{"compound": "monoclinic HfO₂", "system": "interstitial S atom, at the energy minimum of the migration path", "method": "hybrid DFT (HSE06)", "remark": "a rival form or path lies close; not checked against measurements", "relaxation volume ΔV_rel of the +2 charge state, Fermi energy at the valence band edge [Å^3]": 10.0, "ΔV_rel (q = +2, E_F = E_C) [Å^3]": 10.1}
{"compound": "4H-SiC", "space_group": "P63mc", "system": "Pt on Si's site, in its lowest form at each charge", "method": "DD-r²SCAN", "remark": "the spin is unsure; not checked against measurements", "Ω_rel at q = 0 [Å^3]": 6.9, "biaxial strain coefficient of the formation energy, (001) plane, tensile strain positive, charge state q = 0 [meV/%]": -151, "rate of change of the formation energy with uniaxial-stress tensile strain along [100], q = 0, lowest value over orientations [meV/%]": -107, "strain derivative of the defect formation energy for uniaxial stress along [100] (tensile strain positive), charge state 0, maximum over defect orientations [meV/%]": -37}